DFT results

At the r2SCAN level, tetragonal Ga8ZnSc2 [P4/mmm, no. 123] shows a Sc-site Vzz of 0.00 ×10²¹ V/m², a Zn-site Vzz of 1.67 ×10²¹ V/m², a quadrupole asymmetry parameter for zinc of 0.00, a magnitude of e²qQ/h at the Zn site of 4.91 MHz and a highest zero-field quadrupole resonance frequency of the Zn nuclei of 1.47 MHz.
According to r2SCAN, La3Rh2IrSn3 [P-62m] has a La-site Vzz of 9.29 ×10²¹ V/m², a quadrupole asymmetry parameter for lanthanum of 0.47, a magnitude of e²qQ/h at the La site of 46.3 MHz, a highest zero-field quadrupole resonance frequency of the La nuclei of 9.69 MHz, a Rh-site Vzz of 15.8 ×10²¹ V/m² and a quadrupole asymmetry parameter for rhodium of 0.00.
At the r2SCAN+rVV10 level, Rb2ThI5Cl [I4mm] shows a Rb-site Vzz of 0.62 ×10²¹ V/m², a quadrupole asymmetry parameter for rubidium of 0.28, a magnitude of e²qQ/h at the Rb site of 2.00 MHz, a highest zero-field quadrupole resonance frequency of the Rb nuclei of 1.01 MHz, a Th-site Vzz of -17.3 ×10²¹ V/m² and a quadrupole asymmetry parameter for thorium of 0.00.
At the r2SCAN+rVV10 level, orthorhombic MgGdCsTe3 [Cmcm, no. 63] shows a Cs-site Vzz of 2.88 ×10²¹ V/m², a quadrupole asymmetry parameter for cesium of 0.08, a magnitude of e²qQ/h at the Cs site of 0.239 MHz, a highest zero-field quadrupole resonance frequency of the Cs nuclei of 0.051 MHz, a Gd-site Vzz of 6.22 ×10²¹ V/m² and a quadrupole asymmetry parameter for gadolinium of 0.18.